Simulation summary

| formula | space group | system | theory | Seebeck coefficient without doping at 300 K [μV/K] |
|---|---|---|---|---|
| Bi2SeCl | R-3m | temperature: 300 | a constant relaxation time in r²SCAN with spin-orbit coupling | -18 |
| rock salt lanthanum phosphide | Fm-3m, No. 225 | temperature: 300 | a constant relaxation time in PBEsol with spin-orbit coupling | -29 |
| ordered K0.5Li0.5HgAs | P-3m1, No. 164 | temperature: 300 | a constant relaxation time in r²SCAN with spin-orbit coupling | -4 |